Relaxed structures from a DFT study of F on O's site next to F on O's site in HfO2 (Pca21); on the O site with 3 Hf at a mean 2.10 Å and the O site with 4 Hf at a mean 2.18 Å

They can include metastable forms, forms that only their symmetry keeps from distorting, and reference structures, such as a clean host or a free molecule. Many lattices were held, and may come from another functional. Learned potentials proposed many of the starting structures, and made any amorphous part.

A supercell with the defect (2 F, 48 Hf and 94 O atoms, charge -1, net moment 1 μB), relaxed in HSE06:
144
Lattice="-5.2461 -10.0602 5.0588 -5.2461 5.0301 -10.1176 5.2461 -5.0301 -10.1176" pbc="T T T"
Hf -0.145 -1.145 -17.862
F -0.702 -3.046 -16.778
O -1.419 -0.021 -16.458
O -3.17 -2.873 -15.788
Hf -2.425 -6.123 -15.244
Hf 0.227 -3.907 -15.08
Hf -2.537 -1.124 -15.047
F -0.466 -1.827 -14.909
O -3.875 -5.209 -13.897
O -1.265 -4.798 -13.899
O -3.899 -0.167 -13.903
O -1.284 0.278 -13.897
O -4.535 -7.881 -13.37
O -4.561 -2.849 -13.355
O -1.904 -7.191 -13.318
O 0.687 -2.967 -13.136
O -2.06 -2.074 -13.137
Hf -0.209 -1.202 -12.658
Hf -2.784 -8.86 -12.64
Hf -5.418 -6.201 -12.646
Hf -0.202 -6.214 -12.626
Hf -2.834 -3.87 -12.602
Hf 2.467 -3.854 -12.607
Hf -2.799 1.194 -12.642
O -4.063 -10.274 -11.424
O -1.412 -9.868 -11.378
O -4.055 -5.221 -11.353
O 1.222 -5.234 -11.377
O -1.416 -4.849 -11.368
O 3.871 -4.83 -11.389
O -4.034 -0.194 -11.393
O -1.397 0.198 -11.379
O -5.972 -7.272 -10.865
O -5.955 -2.18 -10.87
O -3.314 2.179 -10.894
O -3.332 -7.909 -10.816
O -0.695 -7.199 -10.797
O -3.333 -2.89 -10.755
O 1.969 -2.897 -10.758
O -0.678 -2.147 -10.769
Hf -2.442 -11.229 -10.124
Hf -5.075 -8.929 -10.117
Hf 0.21 -8.878 -10.07
Hf -2.453 -6.208 -10.093
Hf 2.799 -6.207 -10.141
Hf 0.183 -3.858 -10.111
Hf -5.094 -3.829 -10.057
Hf -2.454 -1.169 -10.117
Hf -5.054 1.168 -10.124
O -3.839 -10.257 -8.863
O -1.202 -9.878 -8.85
O -6.448 -4.9 -8.858
O -1.208 -4.847 -8.852
O 4.053 -4.798 -8.878
O -3.82 -0.15 -8.871
O -1.213 0.194 -8.857
O -3.83 -5.234 -8.833
O 1.418 -5.218 -8.846
O -6.429 0.222 -8.789
O -4.4 2.29 -8.504
O 3.339 -7.168 -8.427
O -7.125 -2.286 -8.442
O -1.926 -12.223 -8.299
O -4.541 -7.903 -8.317
O 0.742 -7.91 -8.251
O -7.171 -7.181 -8.292
O -1.908 -7.211 -8.29
O 0.709 -2.881 -8.269
O -1.927 -2.157 -8.286
O -4.566 -2.889 -8.244
Hf -0.146 -11.215 -7.582
Hf -2.798 -8.904 -7.586
Hf -5.41 -6.218 -7.576
Hf -0.157 -6.218 -7.591
Hf -8.041 -3.868 -7.593
Hf 2.46 -3.876 -7.575
Hf -2.812 -3.846 -7.581
Hf -0.177 -1.174 -7.6
Hf -2.807 1.176 -7.599
Hf 2.581 -8.932 -7.508
Hf -5.52 -1.167 -7.476
O -4.03 -10.27 -6.34
O 1.211 -10.176 -6.31
O -1.407 -9.861 -6.325
O -9.268 -5.224 -6.337
O -4.027 -5.228 -6.31
O 1.203 -5.231 -6.305
O -6.651 -4.842 -6.319
O -1.411 -4.842 -6.323
O -4.02 -0.175 -6.328
O -1.403 0.202 -6.336
O -0.692 -12.198 -5.779
O -3.322 -7.899 -5.786
O -5.945 -7.203 -5.769
O -0.669 -7.187 -5.759
O -3.32 -2.871 -5.752
O 1.935 -2.905 -5.763
O -8.579 -2.835 -5.833
O -0.703 -2.156 -5.783
O -3.369 2.203 -5.788
O -5.951 -2.163 -5.71
Hf 0.212 -13.874 -5.09
Hf -2.448 -11.233 -5.054
Hf -5.073 -8.902 -5.066
Hf -7.693 -6.221 -5.051
Hf -2.452 -6.203 -5.06
Hf 0.144 -3.849 -5.069
Hf -2.446 -1.171 -5.072
Hf 0.174 -8.883 -5.03
Hf -5.072 -3.864 -5.04
O -3.844 -10.256 -3.804
O -1.226 -9.866 -3.798
O -9.072 -5.176 -3.827
O -3.839 -5.225 -3.787
O -6.457 -4.842 -3.789
O -1.235 -4.832 -3.791
O -3.848 -0.207 -3.801
O -1.222 0.187 -3.808
O -4.537 -7.896 -3.255
O -1.929 -7.203 -3.259
O 0.702 -2.846 -3.279
O -1.925 -2.163 -3.26
O -1.924 -12.226 -3.233
O -7.131 -7.196 -3.245
O -4.542 -2.867 -3.229
Hf -2.804 -8.893 -2.528
Hf -5.413 -6.202 -2.519
Hf -0.204 -6.202 -2.518
Hf -2.804 -3.848 -2.52
Hf -0.171 -1.172 -2.538
O -4.032 -10.262 -1.274
O -1.422 -9.892 -1.259
O -4.037 -5.212 -1.25
O -1.417 -4.848 -1.246
O -0.703 -2.181 -0.772
O -3.348 -7.881 -0.749
O -5.961 -7.203 -0.714
O -3.332 -2.857 -0.732
Hf -2.445 -11.252 0.004
Hf -5.076 -8.891 -0.005
Hf -2.452 -6.221 0.013
O -3.836 -10.242 1.244
O -3.803 -5.235 1.284
O -4.549 -7.889 1.8
